Calculated properties

Q: What does G0W0@ωB97X-D3(BJ)//ωB97X-D3(BJ) give for gaseous Co(iPr-amd)2 (name: bis(N,N'-diisopropylacetamidinato)cobalt) (remark: not checked against measurements)?
A: The binding energy of occupied level 43 (counted from the highest, with levels of like energy grouped) is 23.1 eV, the binding energy of occupied level 44 (counted from the highest, with levels of like energy grouped) is 23.2 eV, the binding energy of occupied level 45 (counted from the highest, with levels of like energy grouped) is 24.7 eV, the binding energy of occupied level 46 (counted from the highest, with levels of like energy grouped) is 26.4 eV and the binding energy of occupied level 47 (counted from the highest, with levels of like energy grouped) is 28.5 eV.